DFT results

the reaction TiCp2* → Ti(Cp)* + (Cp)* on Si/Ti-terminated Ti5Si3(0001) was studied in rev-vdW-DF2 (remark: the program warned about an electronic state), where its stretched Ti-C bond length in the TS geometry (bond breaking) equals 2.95 Å, its abs(ν_imag) at the TS, rigid slab equals 74 1/cm and its zero-point energy contribution to the forward activation barrier equals 0.14 eV.